Computed values

[r2SCAN+U+rVV10 shifted to the HSE06 gap] HfVBr₆ (P3̄1m): n⊥c (λ = 589 nm) = 2.02, refractive index along the c axis at 589 nm = 2.33
[r2SCAN+rVV10 shifted to the HSE06 gap] C₂₂H₃₆CoN₆O₁₂ (P1̄): index of refraction at 589 nm along a principal axis tilted 29° from a = 1.50, RI at 589 nm (25° from the c axis) = 1.67, index of refraction at 589 nm along a principal axis tilted 37° from b = 1.76
[r2SCAN shifted to the HSE06 gap] Gd₃MnAlS₇ (P6₃): n⊥c (λ = 589 nm) = 2.61, refractive index along the c axis at 589 nm = 2.65
[r2SCAN+rVV10 shifted to the HSE06 gap] MgIn2SnAs4 (I-42m): n⊥c (λ = 589 nm) = 3.79, refractive index along the c axis at 589 nm = 3.85